DFT results

Task: estimate the r²SCAN-D4//ωB97X-D3(BJ) result for the ionizing collision of an electron with a free AlH(NH₂)₂ molecule producing Al(NH₂)₂ + H⁺ + 2e (remark: not checked against measurements).
Answer: E_th (thermochemical, 0 K) 17.15 eV

Task: estimate the transition-state theory on optB88-vdW//r²SCAN+rVV10 result for the reaction WF6 → WF5* + F* on clean (100)-oriented TiN surface (10 Pa gas pressure, 1.16 nm² cell) (remark: r2SCAN+rVV10 missed its lab check on sticking probabilities; the path was followed in a higher electronic state).
Answer: Arrhenius activation energy referenced to the adsorbed state at 250 °C 0.53 eV, log10 of the rate constant from the adsorbed state in s⁻¹ at 250 °C 8.0, log10(k_−1/s⁻¹) for the reverse step at 250 °C -4.7 and decadic logarithm of the reaction probability per incident molecule at 250 °C 0.0

Q: What does harmonic transition-state theory on RPBE//rev-vdW-DF2 give for the reaction NH2NH* → NH2* + NH* on Ru(10-15)?
A: The log10 k_fwd (s⁻¹) at 200 °C is 8.2, the log10 k_fwd (s⁻¹) at 300 °C is 9.1, the log10 k_fwd (s⁻¹) at 400 °C is 9.8 and the log10 of the reverse rate constant in s⁻¹ at 300 °C, per site at unit coverages is -9.6.

Q: What does PBEsol (partly with r²SCAN force constants) + T-matrix and Boltzmann transport give for Pt on Al's site in wurtzite AlN (P63mc) (charge -3, Pt relaxed off the site, no free-carrier scattering, averaged over directions) (remark: the same calculation in r2SCAN missed its lab check on dopants that give free carriers; the defect's scattering is probably a little low; rough, as it's largely extrapolated to long waves)?
A: The lattice thermal conductivity κ_L (300 K, 1e21 defects/cm³) is 15.8 W m-1 K-1.

Q: What does r2SCAN meta-GGA give for an H2O impurity (one molecule, intact or as two OH) in amorphous 1:2:1 In-Ga-Zn oxide (at a site beside a void where it rests at charge 0 as two hydroxyls, with O bonded to Ga at 1.94 Å, Zn at 2.23 Å, In at 2.29 Å, and O bonded to Ga at 2.10 Å, Ga at 2.13 Å, Zn at 2.44 Å) (remark: a learned potential made the glass; not checked against measurements, and a related check on crystals missed; one site in one model)?
A: The energy of the hydroxyl pair with respect to the undissociated molecule is -0.10 eV.

Q: What does r²SCAN+rVV10 give for Ni on Au(111) in pseudomorphic registry (2 atomic layers thick)?
A: The E_vac − E_F is 4.12 eV, the min. distance, first deposited layer to substrate gold atoms is 2.64 Å, the Bader charge per atom in the first layer is 0.25 e, the abs(m_s) per atom in the topmost layer, Hirshfeld partitioning is 0.89 μB and the top-layer ε_d relative to E_F is -1.41 eV.

Task: estimate the r2SCAN meta-GGA result for an O atom (bonded to 1 In and 2 Ga; 3.63 Å from the defect) at interstitial H (charge +1; as a hydroxyl; nearest metals Ga at 2.5 Å, In at 2.6 Å, In at 2.8 Å, Zn at 2.8 Å and Ga at 2.8 Å) in InGaZnO₄ (amorphous) (remark: not checked against measurements; a learned potential made the glass; without the cell's charged background, about 0.2 eV higher per unit of positive charge; with the core hole its sign may differ).
Answer: O 1s binding energy shift without final-state effects, relative to the O average in the defect-free film 0.10 eV and O 1s binding energy shift in the initial-state approximation, relative to the same atom without the defect 0.26 eV

Task: estimate the RPBE//r²SCAN+rVV10 result for the reaction SiH2Cl2(g) → SiHCl2* + H* (dissociative adsorption; SiHCl2 goes to the Sn atom and H to the Si atom) at the two atoms of one dimer (bare Si and bare Sn) on clean silicon (001) surface with a 2×1 reconstruction (cell cross-section 2.36 nm² parallel to the surface) (remark: not checked against measurements).
Answer: adsorption energy before reaction, E(adsorbed) − E(separated) 0.16 eV and reaction energy at the most stable site found, from separated reactants to product -0.87 eV

Q: What does DFT (PBEsol) give for the Σ67 (337)[1-10] symmetric tilt grain boundary in fluorite CoSi2 (remark: not checked against measurements; may include another fault beside the boundary; a lower structure may exist; may depend on the cell's size)?
A: The E_GB is 0.952 J/m2.

Q: What does ωB97X-D3(BJ) give for the gas-phase reaction CoCp(CO)2 + SiH(NH2)3 → CoH(CO)2 + Si(NH2)3(cyclo[CHCHCHCHCH]) (second reactant: a molecular model of a hydride on nitride; surface modeled: silicon nitride)?
A: The length of the new cobalt–hydrogen bond in the first reaction product is 1.58 Å, the Co-H Mayer BO (bond formed, product 1) is 0.88, the first product's Hirshfeld charge on cobalt is 0.10 e, the length of the new silicon–carbon bond in the second reaction product is 1.91 Å, the Mayer bond index for the Si-C bond formed in the second product is 0.92 and the Hirshfeld partial charge q(Si) in the second product is 0.45 e.

Task: estimate the binary-encounter-Bethe (BEB) theory on Hartree-Fock orbitals with an ωB97M-V threshold result for gaseous GaMe(nPr) (name: methyl(propyl)gallium) (remark: not checked against measurements).
Answer: maximum total electron-impact ionization cross section 14.6 Å² and electron energy at which the ionization cross section peaks 72 eV

Q: What does PBE0-D3(BJ)//ωB97X-D3(BJ) give for the gas-phase dissociative ionization e⁻ + BCl2(SMe) → BCl2 + SMe⁺ + 2 e⁻ (remark: not checked against measurements)?
A: The E_th (thermochemical, 0 K) is 13.46 eV.

Task: estimate the rev-vdW-DF2 result for Rh(110) with one top-layer Rh atom replaced by Ni (remark: this method missed its lab check on pure metals).
Answer: substitution energy relative to bulk Rh and ferromagnetic bulk Ni -0.11 eV and E_segr from a like site at 5.2 Å depth to this site (negative if exothermic) -0.26 eV

Q: What does HSE06 on r²SCAN+rVV10 geometries give for 5L MoS₂ (AbA BaB AcA BaB AbA) (site order: bottom to top, uppercase = anion) (remark: not checked against measurements)?
A: The E_CBM at K w.r.t. the vacuum above the top surface is -4.218 eV, the layer 1 contribution to the CBM (layers counted from the bottom) is 0.00 %, the layer 2 contribution to the CBM (layers counted from the bottom) is 50 %, the layer 3 contribution to the CBM (layers counted from the bottom) is 0.00 %, the layer 4 contribution to the CBM (layers counted from the bottom) is 50 % and the layer 5 contribution to the CBM (layers counted from the bottom) is 0.00 %.

Task: estimate the r²SCAN + Boltzmann transport with electron-phonon scattering result for MoPt2-type WPt₂ (cell setting with a < b < c) (remark: this method missed its lab check on Hall coefficients for a constant mean free path; so anisotropic that a polycrystal's value can lie far from the mean).
Answer: initial slope dρ_H/dB of the ordinary Hall resistivity for B ∥ a at 295 K (negative if electron-like) 4.26 ×10⁻¹⁰ m³/C, ordinary R_H at 295 K (H ∥ b, low-field limit, negative if electron-like) 2.38 ×10⁻¹⁰ m³/C, ordinary part of the weak-field Hall coefficient at 295 K for H//c (R_H < 0 if electron-like) 3.64 ×10⁻¹⁰ m³/C, directionally averaged low-field Hall coefficient R_0 at T = 295 K 3.43 ×10⁻¹⁰ m³/C and lattice-scattering-limited Hall mobility at 295 K based on averages over directions 21 cm² V⁻¹ s⁻¹

Task: estimate the CCSD(T) with measured sublimation enthalpies and rev-vdW-DF2's formation energy of the solid result for the reaction Ru(Me-amd)2(CO)2(g) + SiH4(g) → RuSi(s) + 2 CH3NCCH2(g) + 2 HCN(g) + 2 CO(g) + 5 H2(g) (Me-amd: N,N'-dimethylacetamidinate).
Answer: reaction enthalpy ΔH at T = 298 K 5.60 eV

Q: What does transition-state theory on HSE06-D3(BJ)//r²SCAN+rVV10 give for the reaction [C5H7O2]* + Hf(NO3)4 → NO3* + [C5H7O2]Hf(NO3)3 at a full inhibitor layer of acetylacetone (enol) (bound by Hacac + NH2* → C5H7O2* + NH3; 3.4 per nm²), less one molecule per cell, on a-Si₃N₄ with 4.3 NH₂/nm² and 4.3 NH/nm² (10 Pa gas pressure, 1.16 nm² cell) (remark: not checked against measurements; from a constrained structure, not a true saddle; its edge-sharing tetrahedra may be unusually reactive; one patch of a glass that a learned potential made; the separated products may be too high; the slab has a lower form; with estimated vibrations)?
A: The log10 of the site-normalized net reaction rate in s⁻¹ at 150 °C, with competing channels neglected is -22.0, the log10 of the site-normalized net reaction rate in s⁻¹ at 250 °C, with competing channels neglected is -18.2 and the log10 of the site-normalized net reaction rate in s⁻¹ at 350 °C, with competing channels neglected is -15.9.

Task: estimate the transition-state theory on ωB97M(2)//PBE0-D3(BJ) result for the gas-phase reaction As(NHtBu)3 → As(NH2)(NHtBu)2 + Me2C=CH2 (remark: not checked against measurements).
Answer: log10(k∞/s⁻¹) at 200 °C -17.8, log10(k∞/s⁻¹) at 300 °C -12.3 and log10(k∞/s⁻¹) at 400 °C -8.5

Task: estimate the r²SCAN+rVV10 result for a C atom (in C8H25HfN4; bonded to 3 H and N; one of 8 alike) of reacted Hf(NMe2)4 (turned into C8H25HfN4 (with H from the slab, on O)) on 4H-SiC(0001), with one OH on each top Si atom (coverage 1.02 per nm²) (remark: an idealized termination; other products may be lower).
Answer: min. C-H bond distance 1.09 Å, maximum bond distance r_max(C–H) 1.10 Å, C–N bond length 1.45 Å and height above the topmost non-hydrogen atom of the adsorbate-free surface 2.6 Å

Task: estimate the HSE06 hybrid DFT result for substitutional Ga on the Nb site (GaNb) in B-niobium pentoxide (remark: a charge may not be stable).
Answer: no-phonon line energy for electron trapping by the defect in charge state -1 2.85 eV, reorganization energy for electron capture by the q = -1 defect 1.78 eV, average phonon energy ⟨ħω⟩ for electron trapping at a defect of charge -1 49 meV, lower limit on the Huang–Rhys factor for electron capture by a center of charge -1 36.4, classical energy barrier to non-radiative electron capture by the defect in charge state -1 0.16 eV and free-to-bound emission peak (radiative electron capture, initial q = -1) 1.07 eV

Task: estimate the PBE0-D3(BJ) on r²SCAN+rVV10 geometries result for the reaction Si-O + H2O → Si-OH + H-O of one molecule with one Si-O bond in porous organosilicate glass (SiCOH) with a CH3:Si ratio of 2:3 (Si₂₇C₁₈O₄₅H₅₄ model) (one bond chosen as representative, 1.63 Å long, coordination 3 O + 1 C at the attacked Si and 2 Si at the leaving O, angle at that O 133°) (remark: not checked against measurements; the glass is a bond-switching model).
Answer: energy of the pre-reaction complex relative to the gas-phase molecule and the bare glass -0.29 eV

Q: What does r²SCAN+rVV10 give for t-phase ZrO₂ (P42/nmc) with 12.5% La (cation-site basis) and 3.12% compensating O vacancies (O-site basis) (epitaxially strained to the (001) plane of the polar phase at 0% biaxial strain, in its own lowest-energy orientation, single Zr₂₈La₄O₆₂ SQS) (remark: the tetragonal cell is distorted, and is tetragonal only on average)?
A: The ECN of La is 7.5, the mean bond distance of La to its bonded neighbours is 2.438 Å, the ECN of Zr is 6.6, the mean bond distance of Zr to its bonded neighbours is 2.155 Å, the ECN of O is 3.3 and the mean bond distance of O to its bonded neighbours is 2.172 Å.

Q: What does DD-PBE0 give for O_i defect in amorphous Ga-Zn oxide, cation ratio Ga:Zn = 2:1 (where, in charge state 0, a peroxide bond joins an O lying 1.86 and 1.92 Å from two Ga atoms to an O lying 2.04 Å from Ga and 2.11 Å from Zn) (remark: a learned potential made the glass; not checked against measurements, and a related check on crystals missed; a single hole may be bound too weakly; one site in one model; a lower form of another sort isn't counted)?
A: The acceptor level (0/1−) below E_c is 2.00 eV, the double acceptor level (1−/2−) below E_c is 2.71 eV, the acceptor level (0/1−) above E_v is 2.08 eV and the double acceptor level (1−/2−) above E_v is 1.38 eV.

Task: estimate the ωB97X-D3(BJ) result for gaseous Zr(tBu)Cl3⁺ (doublet, cation of: (tert-butyl)trichlorozirconium).
Answer: zero point energy (ZPE) 3.355 eV